- HfO2/SiO2 on Si(001), Si atom (bonded to 2 O at 1.62 to 1.65 Å and 2 Si at 2.38 to 2.40 Å; 0.3 Å into the Si from the Si/SiO2 interface at the channel's lower face) in a stack: HSE06 ΔSCF (remark: atoms' shifts narrowly missed their lab check; one small model of the interface; the frozen core made Si's shifts 12% too large in test molecules) ΔBE(Si 2p) vs. the mean in the Si interior 1.81 eV
- nitrided SiO2 on (001) silicon, Si atom (bonded to 1 F at 1.62 Å, 1 N at 1.74 Å and 2 Si at 2.33 to 2.36 Å; bonded to the added F; 1.3 Å into the Si from the interface) at a regular Si-Si bond with added F (charge -1; 1.2 Å into the Si from the interface) in a stack: r²SCAN ΔSCF on HSE06 geometries (remark: atoms' shifts narrowly missed their lab check; one small model of the interface; atoms move off their sites; the frozen core made Si's shifts 12% too large in test molecules) Si 2p core-level shift relative to the mean binding energy inside defect-free Si 1.36 eV
- monoclinic HfO2 in No. 14, nitrogen interstitial paired with silicon substituting for hafnium (N_i–Si_Hf), charge -1, on the O site with 4 Hf at 2.14 to 2.25 Å, atom: Si with 3 O at 1.65 to 1.70 Å and 1 N at 1.76 Å, part of the defect: r²SCAN ΔSCF (remark: such values missed their lab check; the frozen core may make Si's shifts 10 to 20% too large) Si 2p XPS chemical shift vs. Si on the Hf site (q = 0) -0.83 eV, Si 2p BE shift due to initial-state effects, relative to the Si-on-Hf defect at q = 0 -0.70 eV, final-state contribution to the Si 2p core-level shift relative to Si on the Hf site in charge state 0 -0.13 eV
- diamond cubic Si in Fd-3m, Te on Si's site next to interstitial H, charge +1, atom: Si with 3 Si at 2.34 to 2.35 Å and 1 Te at 2.59 Å, 2.6 Å from the defect: HSE06 ΔSCF on r²SCAN geometries (remark: such values missed their lab check; one k-point can split like atoms by about 0.3 eV; the frozen core may make Si's shifts 10 to 20% too large) ΔE_B(Si 2p) relative to the perfect crystal 0.93 eV